Calculated properties

crystal, space group, functional, inverse range of the screening [Å⁻¹]
rhombohedral CdAl4P4Se, "R3m, #160", a fit to the RPA's screening (on r2SCAN's bands), 1.20
monoclinic SrTaF7, "P2_1/m, #11", a fit to the RPA's screening (on r2SCAN's bands), 1.45
α-vanadium(V) oxide, -, a fit to the RPA's screening (on r2SCAN's bands), 1.32
hexagonal Mg4ZrS5, "P6_3/mmc, #194", a fit to the RPA's screening (on r2SCAN's bands), 1.28
tetragonal CdZn2F6, "P4_2/mnm, #136", a fit to the RPA's screening (on r2SCAN's bands), 1.43
beta-yttrium pyrosilicate, "C2/m, #12", a fit to the RPA's screening (on r2SCAN's bands), 1.42
orthorhombic BeZn2Si3As6, "Fdd2, #43", a fit to the RPA's screening (on r2SCAN's bands), 1.22
monoclinic Li4Sr4Ga3AlN8, "Pm, #6", a fit to the RPA's screening (on r2SCAN's bands), 1.33
Be3BN3, P63mc, a fit to the RPA's screening (on r2SCAN's bands), 1.53
rhombohedral NaNdSe2, "R-3m, #166", a fit to the RPA's screening (on r2SCAN's bands), 1.17
trigonal magnesium metavanadate, "P-31m, #162", a fit to the RPA's screening (on r2SCAN's bands), 1.40
cubic Ga16BiAs15, "I-43m, #217", a fit to the RPA's screening (on r2SCAN's bands), 1.18